Simulation summary

formula; space group; case; functional; remark; result
hydroxylated m-HfO2(-111) with terminal and bridging OH coverages of 2.3 and 2.3 nm⁻²; -; C atom (bonded to 3 H and S) of intact adsorbed MeSH, areal coverage of 0.76 per square nanometer; HSE06 ΔSCF on r2SCAN+rVV10 geometries; not checked against measurements; core-level C 1s binding-energy shift (relative to C bonded to 3 H and S in gaseous MeSH) -1.09 eV
OH-terminated α-cristobalite SiO2(101) bearing 4.9 single Si–OH groups per square nanometer; -; "C atom (bonded to 3 H and C; one of 6 alike) of intact adsorbed Al(iBu)3, areal coverage of 0.61 per square nanometer"; PBEsol ΔSCF on r2SCAN+rVV10 geometries; not checked against measurements; core-level C 1s binding-energy shift (relative to C bonded to 3 H and C in gaseous Al(iBu)3) -0.54 eV
α-Al2O3 (0001) (hydroxylated, bridging OH: 15.3 nm⁻²); -; "C atom (in C6H15O3Si; bonded to 2 H, O and C; one of 3 alike) of the adsorbed product of the step O-H* + Si(OEt)4 → O-Si(OEt)3* + EtOH, areal coverage of 0.73 per square nanometer"; PBEsol ΔSCF on r2SCAN+rVV10 geometries; "not checked against measurements; the product may have lower forms"; core-level C 1s binding-energy shift (relative to C bonded to 2 H, O and C in gaseous Si(OEt)4) -0.72 eV
C; Fd-3m; H interstitial, charge -1, atom: C with 1 H at 1.16 Å and 3 C at 1.47 Å, 1.2 Å from the defect; r2SCAN ΔSCF; "such values missed their lab check; it made C-H's shift too negative"; core-level C 1s binding-energy shift (relative to the perfect crystal) -3.92 eV
Ru(0001) (clean surface); -; "C atom (in C9H9O3Ru; bonded to O and Ru; one of 3 alike) of the adsorbed product of the step Ru(dmbd)(CO)3 → C9H9O3Ru* + H* (Ru(dmbd)(CO)3 dissociates at a C-H bond of one of the diene's methyls; dmbd = 2,3-dimethylbutadiene), areal coverage of 0.99 per square nanometer"; RPBE ΔSCF on r2SCAN+rVV10 geometries; "not checked against measurements; the product may have lower forms; a charge-transfer final state, so the main line may lie higher"; core-level C 1s binding-energy shift (relative to C bonded to O and Ru in gaseous Ru(dmbd)(CO)3, after adding the adsorbate-free surface's work function) -1.32 eV
clean Si(100)-p(2×2) surface with asymmetric dimers; -; "C atom (in CH3; bonded to 3 H, and to Si of the surface) of reacted Pt(MeCp)Me3 (split into C8H13Pt (on Si) and CH3 (on Si)), areal coverage of 0.85 per square nanometer"; HSE06 ΔSCF on r2SCAN+rVV10 geometries; "not checked against measurements; other products may be lower"; core-level C 1s binding-energy shift (relative to C bonded to 3 H and Pt in gaseous Pt(MeCp)Me3) -0.24 eV
Ir(111)-(2×2) with 0.25 ML of O in fcc sites; -; "C atom (bonded to 3 H and Si; C-Si 1.86 Å; one of 5 alike) of intact adsorbed SiMe3(NHSiMe3), areal coverage of 0.98 per square nanometer"; RPBE ΔSCF on r2SCAN+rVV10 geometries; not checked against measurements; core-level C 1s binding-energy shift (relative to C bonded to 3 H and Si in gaseous SiMe3(NHSiMe3), after adding the adsorbate-free surface's work function) -0.51 eV
clean (0001) surface of β-Si3N4; -; C atom (bonded to 3 H and C) of intact adsorbed acetic acid, areal coverage of 0.67 per square nanometer; PBEsol ΔSCF on r2SCAN+rVV10 geometries; "not checked against measurements; the surface is metastable, as it has a lower form; at best metastable, as a reacted form is lower"; core-level C 1s binding-energy shift (relative to C bonded to 3 H and C in gaseous AcOH) -1.18 eV
clean Si-Co-Si trilayer-terminated CoSi2(111); -; "C atom (in C4CoO4; bonded to O and Co; C-O 1.14 Å, C-Co 1.78 Å; one of 4 alike) of reacted Co2(CO)8 (split into 2 × C4CoO4 (on Co and Si)), areal coverage of 0.91 per square nanometer"; r2SCAN ΔSCF on r2SCAN+rVV10 geometries; "not checked against measurements; other products may be lower"; "core-level C 1s binding-energy shift (relative to C bonded to O and 2 Co in gaseous Co2(CO)8, after adding the adsorbate-free surface's work function) -1.37 eV; initial-state part of the C 1s shift (relative to C bonded to O and 2 Co in gaseous Co2(CO)8, after adding the adsorbate-free surface's work function) 0.43 eV; final-state (screening) part of the C 1s shift (relative to C bonded to O and 2 Co in gaseous Co2(CO)8, after adding the adsorbate-free surface's work function) -1.80 eV"
Co(0001) (clean surface); -; "C atom (in C5MoO5; bonded to O and Mo; one of 2 alike) of reacted Mo(CO)6 (split into C5MoO5 (on Co) and CO (on Co)), areal coverage of 1.19 per square nanometer"; PBEsol ΔSCF on r2SCAN+rVV10 geometries; "not checked against measurements; other products may be lower"; core-level C 1s binding-energy shift (relative to C bonded to O and Mo in gaseous hexacarbonylmolybdenum, after adding the adsorbate-free surface's work function) -2.52 eV
clean TiN(100); -; C atom (bonded to 2 H and 2 C) of intact adsorbed Si(nPr)Cl3, areal coverage of 0.86 per square nanometer; r2SCAN ΔSCF on r2SCAN+rVV10 geometries; "not checked against measurements; at best metastable, as a reacted form is lower; a bond of the surface opens; the hole is probably overscreened in this small cell"; "core-level C 1s binding-energy shift (relative to C bonded to 2 H and 2 C in gaseous Si(nPr)Cl3, after adding the adsorbate-free surface's work function) -2.39 eV; final-state (screening) part of the C 1s shift (relative to C bonded to 2 H and 2 C in gaseous Si(nPr)Cl3, after adding the adsorbate-free surface's work function) -1.98 eV"
4H-SiC; -; B on the C site neighboring a vacancy on the Si sublattice, 4H polytype, charge -3, on the Si site with 4 C at 1.88 to 1.89 Å and the C site with 4 Si at 1.88 to 1.90 Å, atom: C with 3 Si at 1.78 to 1.80 Å, 2.0 Å from the defect; r2SCAN ΔSCF; such values missed their lab check; "core-level C 1s binding-energy shift (relative to the same site in the perfect crystal) -2.88 eV; core-level C 1s binding-energy shift (relative to the mean over C's sites in the perfect crystal) -2.91 eV; initial-state part of the C 1s shift (relative to the same site in the perfect crystal) -2.55 eV; final-state (screening) part of the C 1s shift (relative to the same site in the perfect crystal) -0.33 eV"
Mo(110) (clean surface); -; "C atom (bonded to 3 H and C; C-C 1.52 Å) of intact adsorbed ZnEt2, areal coverage of 0.89 per square nanometer"; RPBE ΔSCF on r2SCAN+rVV10 geometries; "not checked against measurements; at best metastable, as a reacted form is lower"; core-level C 1s binding-energy shift (relative to C bonded to 3 H and C in gaseous ZnEt2, after adding the adsorbate-free surface's work function) -1.38 eV
Cu(111) (clean surface); -; C atom (bonded to 3 H and N) of intact adsorbed MeNH2, areal coverage of 1.14 per square nanometer; r2SCAN ΔSCF on r2SCAN+rVV10 geometries; not checked against measurements; "core-level C 1s binding-energy shift (relative to C bonded to 3 H and N in gaseous MeNH2, after adding the adsorbate-free surface's work function) -0.76 eV; initial-state part of the C 1s shift (relative to C bonded to 3 H and N in gaseous MeNH2, after adding the adsorbate-free surface's work function) 1.66 eV; final-state (screening) part of the C 1s shift (relative to C bonded to 3 H and N in gaseous MeNH2, after adding the adsorbate-free surface's work function) -2.42 eV"
Rh(111) (clean surface); -; "C atom (in C5H5Mg; bonded to H, 2 C and Mg; one of 5 alike) of reacted MgCp2 (split into C5H5Mg (on Rh) and C5H5 (on Rh)), areal coverage of 1.01 per square nanometer"; RPBE ΔSCF on r2SCAN+rVV10 geometries; "not checked against measurements; other products may be lower; a charge-transfer final state, so the main line may lie higher"; core-level C 1s binding-energy shift (relative to C bonded to H, 2 C and Mg in gaseous MgCp2, after adding the adsorbate-free surface's work function) -0.76 eV
clean MgO(100); -; "C atom (bonded to 3 H and N; one of 8 alike) of intact adsorbed Hf(NMe2)4, areal coverage of 0.71 per square nanometer"; HSE06 ΔSCF on r2SCAN+rVV10 geometries; not checked against measurements; core-level C 1s binding-energy shift (relative to C bonded to 3 H and N in gaseous Hf(NMe2)4) -0.84 eV
nitrided SiO2 on the polar faces of 4H-SiC; -; "C atom (bonded to 4 Si at 1.87 to 1.93 Å; 1.9 Å from the defect's centre; 1.3 Å into the 4H-SiC from the interface at the Si face (0001) of 4H-SiC) at a Si dangling bond (backed by three C) (charge 0; spin moment 1 μB; 0.7 Å into the 4H-SiC from the interface at the Si face (0001) of 4H-SiC) in a stack"; r2SCAN ΔSCF on HSE06 geometries; "atoms' shifts narrowly missed their lab check; one small model of the interface; the mean of any spin-split line"; core-level C 1s binding-energy shift (relative to the mean line inside the 4H-SiC without the defect) 0.27 eV